rev-vdW-DF2 gives the elementary step hfac* + H2O* → H(hfac)* + OH* over Rh(211) (Hhfac: hexafluoroacetylacetone (enol), hfac: hexafluoroacetylacetonate) a stretched O-H bond length in the TS geometry (bond breaking) of 1.29 Å, an O-H separation at the saddle point for the nascent bond of 1.18 Å, a ν‡ (magnitude of the imaginary frequency, fixed slab) of 911 cm-1, a Bader charge on the adsorbate in the transition state (net) of -1.18 e and a zero-point vibrational energy correction to the forward reaction barrier of -0.09 eV.
rev-vdW-DF2 predicts that the reaction CH3CH2OH* + Cl* → CH3CH2O* + HCl* on Ru(0001) has a stretched O-H bond length in the TS geometry (bond breaking) of 3.83 Å, a H-Cl separation at the saddle point for the nascent bond of 1.31 Å, a ν‡ (magnitude of the imaginary frequency, fixed slab) of 150 cm-1, a Bader charge on the adsorbate in the transition state (net) of -0.41 e and a zero-point vibrational energy correction to the forward reaction barrier of -0.19 eV.